Computed values

amorphous mixed oxide of indium, gallium and zinc in the atomic proportions 2:1:1, O atom (bonded to 3 In and 1 Ga; 3.81 Å from the defect) at an O vacancy (charge +2; the missing O was bonded to 3 In and 1 Zn; nearest metals In at 2.2 Å, In at 2.2 Å, In at 2.4 Å, Zn at 2.9 Å and In at 3.6 Å) / LAK on r²SCAN geometries (remark: such values missed their lab check; a learned potential made the glass; includes a lasting rearrangement of the glass) / ¹⁷O quadrupole coupling constant (C_Q) 2.39 MHz
a-InGaZnO4 at a low density of 5.24 g/cm³, O atom (bonded to 2 Ga and 1 Zn; 2.83 Å from the defect) at an O vacancy holding one H (charge -1; as H on metal; the missing O was bonded to 2 Ga and 1 Zn; nearest metals Ga at 1.8 Å, Ga at 1.9 Å, Zn at 2.4 Å, Zn at 3.1 Å and Zn at 3.3 Å) / HSE06 on r²SCAN geometries (remark: such values missed their lab check; a learned potential made the glass; metals trap two of the electrons, and in HSE06 such forms are almost never as stable as charge +1) / ¹⁷O quadrupole coupling constant (C_Q) 4.68 MHz
amorphous InGaO_x (In/Ga = 3/1), O atom (bonded to 1 In and 2 Ga at 1.82 to 2.25 Å), defect-free quenched configuration #2 / r²SCAN with semicore states (remark: such values missed their lab check; a learned potential made the glass) / ¹⁷O quadrupole coupling constant (C_Q) 5.28 MHz
amorphous InGaO_x (In/Ga = 1/5), O atom (neighbours Ga at 1.84 Å (which has 5 O), Ga at 1.86 Å (4 O), Ga at 2.06 Å (5 O); 2.51 Å from the defect) at interstitial H (charge -1; as H on metal; nearest metals Ga at 1.6 Å, Ga at 2.6 Å, Ga at 3.1 Å, Ga at 3.2 Å and Ga at 3.3 Å) / r2SCAN (remark: such values missed their lab check; a learned potential made the glass; usually not the lowest form at this charge) / ¹⁷O quadrupole coupling constant (C_Q) 6.60 MHz / asymmetry ηQ of the quadrupole coupling tensor 0.59
amorphous In-Ga-Zn oxide (In:Ga:Zn = 3:2:1), O atom (bonded to 2 In and 1 Ga; 2.83 Å from the defect) at an O vacancy holding one H (charge +1; as H on metal; the missing O was bonded to 3 In and 1 Ga; nearest metals In at 1.9 Å, In at 2.2 Å, In at 2.6 Å, Ga at 2.7 Å and In at 3.8 Å) / LAK on r²SCAN geometries (remark: such values missed their lab check; a learned potential made the glass) / ¹⁷O quadrupole coupling constant (C_Q) 4.93 MHz
amorphous mixed oxide of indium, gallium and zinc in the atomic proportions 5:1:6, O atom (bonded to 1 In, 1 Ga and 2 Zn at 1.86 to 2.24 Å), defect-free quenched configuration #3 / HSE06 on r²SCAN geometries (remark: such values missed their lab check; a learned potential made the glass) / ¹⁷O quadrupole coupling constant (C_Q) -4.08 MHz
amorphous InZnO_x (In/Zn = 5/1), O atom (bonded to 3 In at 2.13 to 2.20 Å), defect-free quenched configuration #1 / r²SCAN with semicore states (remark: such values missed their lab check; a learned potential made the glass) / ¹⁷O quadrupole coupling constant (C_Q) 2.06 MHz
amorphous InZnO_x (In/Zn = 1/1), O atom (bonded to 2 In and 2 Zn; 2.86 Å from the defect) at an O vacancy (charge 0; the missing O was bonded to 2 In and 1 Zn; nearest metals Zn at 1.7 Å, In at 1.7 Å, In at 2.1 Å, In at 3.2 Å and In at 3.4 Å) / r2SCAN (remark: such values missed their lab check; a learned potential made the glass) / ¹⁷O quadrupole coupling constant (C_Q) 2.01 MHz / asymmetry ηQ of the quadrupole coupling tensor 0.45
amorphous mixed oxide of indium, gallium and zinc in the atomic proportions 3:1:2, O atom (bonded to 2 In and 2 Zn; 3.75 Å from the defect) at an O vacancy holding one H (charge -1; as H on metal; the missing O was bonded to 3 In; nearest metals In at 1.5 Å, In at 2.2 Å, Ga at 2.5 Å, In at 2.7 Å and In at 3.5 Å) / HSE06 on r²SCAN geometries (remark: such values missed their lab check; a learned potential made the glass; it may ionize in a larger cell; metals trap two of the electrons, and in HSE06 such forms are almost never as stable as charge +1; includes a lasting rearrangement of the glass) / ¹⁷O quadrupole coupling constant (C_Q) -0.91 MHz
amorphous In2O3, O atom (bonded to 3 In; 3.89 Å from the defect) at interstitial H (charge +1; as a hydroxyl; nearest metals In at 2.7 Å, In at 2.7 Å, In at 2.8 Å, In at 3.1 Å and In at 3.3 Å) / HSE06 on r²SCAN geometries (remark: such values missed their lab check; a learned potential made the glass; includes a lasting rearrangement of the glass) / ¹⁷O quadrupole coupling constant (C_Q) -5.32 MHz
amorphous mixed oxide of indium, gallium and zinc in the atomic proportions 5:1:3, O atom (bonded to 2 In and 2 Zn; to 1 In and 2 Zn without the defect; 3.79 Å from the defect) at an O vacancy (charge 0; the missing O was bonded to 4 In; nearest metals In at 1.7 Å, In at 1.9 Å, In at 2.1 Å, In at 2.6 Å and Zn at 3.2 Å) / HSE06 on r²SCAN geometries (remark: such values missed their lab check; a learned potential made the glass; it may ionize in a larger cell) / ¹⁷O quadrupole coupling constant (C_Q) -1.73 MHz
amorphous In-Ga oxide (In:Ga = 2:1), O atom (bonded to 2 In and 1 Ga; to 3 In and 1 Ga without the defect; 2.94 Å from the defect) at an O vacancy (charge +2; the missing O was bonded to 3 In and 1 Ga; nearest metals Ga at 2.1 Å, In at 2.4 Å, In at 2.6 Å, Ga at 3.2 Å and In at 3.3 Å) / HSE06 on r²SCAN geometries (remark: such values missed their lab check; a learned potential made the glass) / ¹⁷O quadrupole coupling constant (C_Q) 6.22 MHz
amorphous In-Ga-Zn oxide (In:Ga:Zn = 3:1:1), O atom (bonded to 3 In and 1 Ga; 3.12 Å from the defect) at interstitial H (charge -1; as a hydroxyl; nearest metals In at 2.5 Å, In at 2.6 Å, In at 2.7 Å, Zn at 2.8 Å and In at 2.8 Å) / r2SCAN (remark: such values missed their lab check; a learned potential made the glass; metals trap two of the electrons, and in HSE06 such forms are almost never as stable as charge +1; includes a lasting rearrangement of the glass) / ¹⁷O quadrupole coupling constant (C_Q) 2.10 MHz / asymmetry ηQ of the quadrupole coupling tensor 0.53
amorphous mixed oxide of indium, gallium and zinc in the atomic proportions 2:2:1, O atom (bonded to 2 In, 1 Ga and 1 Zn at 1.88 to 2.36 Å), defect-free quenched configuration #2 / LAK on r²SCAN geometries (remark: such values missed their lab check; a learned potential made the glass) / ¹⁷O quadrupole coupling constant (C_Q) -2.36 MHz
amorphous mixed oxide of indium, gallium and zinc in the atomic proportions 4:2:3, O atom (bonded to 3 In and 1 Zn; 3.00 Å from the defect) at an O vacancy (charge 0; the missing O was bonded to 1 In, 1 Ga and 1 Zn; nearest metals Ga at 1.5 Å, In at 1.7 Å, Zn at 2.3 Å, In at 3.2 Å and Zn at 3.4 Å) / LAK on r²SCAN geometries (remark: such values missed their lab check; a learned potential made the glass) / ¹⁷O quadrupole coupling constant (C_Q) 1.06 MHz
amorphous GaZnO_x (Ga/Zn = 1/1), O atom (bonded to 2 Ga and 1 Zn at 1.83 to 1.98 Å), defect-free quenched configuration #2 / HSE06 on r²SCAN geometries (remark: such values missed their lab check; a learned potential made the glass) / ¹⁷O quadrupole coupling constant (C_Q) 4.04 MHz
amorphous mixed oxide of indium, gallium and zinc in the atomic proportions 2:1:2, O atom (neighbours Ga at 1.81 Å (which has 4 O), In at 2.11 Å (5 O), In at 2.16 Å (5 O); 2.63 Å from the defect) at interstitial H (charge -1; as H on metal; nearest metals In at 1.8 Å, In at 2.0 Å, In at 3.0 Å, Ga at 3.0 Å and Zn at 3.2 Å) / LAK on r²SCAN geometries (remark: such values missed their lab check; a learned potential made the glass; usually not the lowest form at this charge) / ¹⁷O quadrupole coupling constant (C_Q) 3.81 MHz / asymmetry ηQ of the quadrupole coupling tensor 0.51
amorphous InZnO_x (In/Zn = 1/3), O atom (bonded to 2 In and 2 Zn; to 2 In and 1 Zn without the defect; 2.94 Å from the defect) at interstitial H (charge +1; as a hydroxyl; nearest metals Zn at 2.5 Å, Zn at 2.5 Å, Zn at 2.6 Å, Zn at 2.6 Å and Zn at 2.6 Å) / r2SCAN (remark: such values missed their lab check; a learned potential made the glass; includes a lasting rearrangement of the glass; the sign means little, as η is near 1) / ¹⁷O quadrupole coupling constant (C_Q) -3.28 MHz / asymmetry ηQ of the quadrupole coupling tensor 0.92
amorphous In-Ga-Zn oxide (In:Ga:Zn = 10:1:1), O atom (bonded to 2 In and 1 Ga; 3.64 Å from the defect) at an O vacancy holding one H (charge +1; as H on metal; the missing O was bonded to 4 In; nearest metals In at 2.0 Å, In at 2.3 Å, In at 2.6 Å, In at 2.7 Å and Ga at 3.4 Å) / HSE06 on r²SCAN geometries (remark: such values missed their lab check; a learned potential made the glass) / ¹⁷O quadrupole coupling constant (C_Q) 4.70 MHz
amorphous GaZnO_x (Ga/Zn = 5/1), O atom (bonded to 3 Ga; 2.83 Å from the defect) at an O vacancy holding one H (charge -1; as H on metal; the missing O was bonded to 3 Ga; nearest metals Ga at 1.6 Å, Ga at 1.8 Å, Ga at 2.1 Å, Ga at 3.4 Å and Ga at 3.4 Å) / LAK on r²SCAN geometries (remark: such values missed their lab check; a learned potential made the glass; metals trap two of the electrons, and in HSE06 such forms are almost never as stable as charge +1) / ¹⁷O quadrupole coupling constant (C_Q) 4.79 MHz